Computed values

Q: What does DFT (r2SCAN) give for Hf2TiCrN4 (space group P-3m1, trigonal) (1/1 SL)?
A: The magnetization M is 0.3 Bohr magnetons per atom.

Q: What does HSEsol give for TiVO4 (space group Pnc2, orthorhombic)?
A: The magnetization M is 0.2 Bohr magnetons per atom.

Task: estimate the DFT (PBEsol) result for La2MnCoSiGe (space group Pm) (2 + 2 superlattice).
Answer: magnetization M 0.2 Bohr magnetons per atom

Task: estimate the DFT (PBE) result for FeCoB2 (space group Pmn2_1, orthorhombic).
Answer: magnetization M 0.3 Bohr magnetons per atom